Calculated properties

formula; symmetry; case; theory; result; experiment
TiNbBa2O6; P4/mmm; -; DFT (PBE); "a-axis length 4.084 Å; lattice parameter c 8.172 Å"; -
α-Sn; Fd-3m; -; DFT (PBEsol); "a-axis length 6.537 Å; density ρ 5.646 g/cm^3; mean nearest-neighbour (NN) spacing 2.831 Å; shortest distance between non-H atoms 2.831 Å"; a = 6.491 Å (α, diamond, 298 K), density = 5770 kg/m³ (grey, 298 K)
In2CS; R3m; Ti substituting for In (4-fold site), 1 in 14; DFT (PBE); "a-axis length 3.837 Å; lattice parameter c 19.91 Å; average distance from the impurity site to its closest neighbour 1.943 Å; lattice volume change on a per-atom basis -1.161 %"; -
TiZnSb2; R3m; -; PBE+D3(BJ); "a-axis length 4.115 Å; lattice parameter c 19.57 Å; density ρ 6.191 g/cm^3; mean nearest-neighbour (NN) spacing 2.653 Å; average interlayer distance d 6.524 Å"; -